Q: What does r2SCAN give for interstitial H in amorphous In-Al-Zn oxide (In:Al:Zn = 3:1:2) (charge -1, with H bonded to Zn at 1.71 Å, In at 1.82 Å, and 2.51 Å from the nearest O) (remark: a learned potential made the glass; this method's wavenumbers just missed their lab check)?
A: The wavenumber of the stiffest harmonic H mode is 1579 cm⁻¹ and the Bader charge of the hydrogen atom is -0.42 e.